| Formula | Symmetry | Case | Method | Remark | Result | experiment |
|---|---|---|---|---|---|---|
| hexagonal Ba2TlPCl2 | P-6m2 | -2.25% axial strain in the [1-100] direction | LDA | without LO-TO splitting | highest optical phonon frequency at Γ 255 1/cm | - |
| trigonal In2CN2O2 | P-3m1 | - | SevenNet-l3i5 (machine-learned potential) | - | Voigt–Reuss–Hill shear modulus 15.33 GPa; Young's modulus (Voigt–Reuss–Hill average) 43.92 GPa; single-crystal elastic constant C11 149.0 GPa; single-crystal elastic constant C12 111.5 GPa; single-crystal elastic constant C13 90.53 GPa; single-crystal elastic constant C33 114.6 GPa | - |
| α-quartz SiO2 | - | +4.5% shear deformation between [0001] and [11-20] | vdW-DF-C09 | - | calculated band gap 5.89 eV | unstrained SiO2 (quartz, P3121): band gap 9.0 eV (approximate) |
| orthorhombic MgHg2Zn3Se6 | Pmm2 | - | HSE06 | - | ρ_calc 5.909 g/cm3; average distance from each atom to its closest neighbor 2.526 Å; a 4.157 Å; lattice constant b 4.161 Å; c-axis length 17.80 Å; average distance from the Mg site to its 4 nearest neighbors 2.562 Å | - |